* zinc blende cadmium telluride in F$\bar{4}$3m, No. 216, nearest-neighbor F$_\text{Te}$–Vac$_\text{Cd}$ pair, charge -1, atom: Te with 3 Cd at 2.77 to 2.79 Å, 2.5 Å from the defect: r²SCAN Te Bader charge q (ground state) -0.53 e, Te Bader charge variation ΔQ with respect to the perfect lattice 0.07 e